DFT results

* bare cubic-phase TaN(100) with a distortion, reaction MoO2(acac)2 → C10H13MoO6* + H* (by C-H scission, with the H going to the surface's N; MoO2(acac)2 = bis(acetylacetonato)dioxomolybdenum), 1.54 nm² cell: r2SCAN+rVV10 (remark: crowded by its periodic images; other bonds change too; the ideal slab's distortion is peculiar to this cell) Bader charge on the reacting Ta atom in the transition state 1.95 e, Bader charge on the reacting N atom in the transition state -1.74 e, Bader charge on the reacting C atom in the transition state -0.37 e, Bader charge on the reacting H atom in the transition state 0.35 e